gas-phase ion-pair formation e⁻ + SiF2(NHMe) → SiF2⁻ + NHMe⁺ (rearranged) + e⁻; B2GP-PLYP-D3(BJ)//ωB97X-D3(BJ) (remark: not checked against measurements); thermodynamic energy threshold E_thr at 0 K: 8.01 eV
gas-phase dissociative electron attachment e⁻ + BMeI2 → BMeI + I⁻; CCSD(T)//ωB97X-D3(BJ) (remark: not checked against measurements); thermodynamic energy threshold E_thr at 0 K: 0.50 eV
gas-phase DI channel e⁻ + C2H5 → 2e⁻ + C2H4⁺ + H, parent molecule: ethyl radical; ωB97M-V//ωB97X-D3(BJ) (remark: not checked against measurements); thermodynamic energy threshold E_thr at 0 K: 11.77 eV
AlBr3⁺ + CO + 2e⁻ channel in electron ionization of gas-phase AlBr3(CO); B2GP-PLYP-D3(BJ)//ωB97X-D3(BJ) (remark: not checked against measurements); thermodynamic energy threshold E_thr at 0 K: 10.89 eV